O3≡Si• dangling bond near the SiO2/Si0.5Ge0.5(001) interface, with the Si0.5Ge0.5 pseudomorphically strained to Si, 3.6 Å into the amorphous SiO2 from interface 2, total charge 0, reaction: Si-H + NH3 → Si-NH2 + H2; r2SCAN+rVV10 + transition-state theory with a kT/h prefactor (remark: one path at one site in one model; the products have a lower arrangement; not checked against measurements); log10 of the zero-point-corrected reverse rate per second (at 125 °C): -8.3; log10 of the zero-point-corrected reverse rate per second (at 400 °C): 0.6
structural model 3 of the Si(001)/SiO2 interface, Si dangling bond (backed by three Si, a centre of the Pb family) near the interface, 0.9 Å into the Si from interface 1, total charge 0, reaction: Si-H + HF → Si-F + H2; r2SCAN + transition-state theory with a kT/h prefactor (remark: one path at one site in one model; the products have a lower arrangement; not checked against measurements); log10 of the zero-point-corrected reverse rate per second (at 125 °C): -11.6; log10 of the zero-point-corrected reverse rate per second (at 400 °C): -1.3
undercoordinated As atom with a dangling bond and back bonds to two Ga and one In near the interface between Al2O3 and (110) In0.5Ga0.5As, 1.0 Å into the In0.5Ga0.5As from interface 1, the upper (110) face of In0.5Ga0.5As against Al2O3, total charge 0, reaction: among the atoms of As• + HF, a step that breaks As-H and forms As-H; RPBE + transition-state theory with a kT/h prefactor (remark: one path at one site in one model; a more direct path may be much lower; not checked against measurements); log10 of the zero-point-corrected reverse rate per second (at 125 °C): -12.4; log10 of the zero-point-corrected reverse rate per second (at 400 °C): -1.8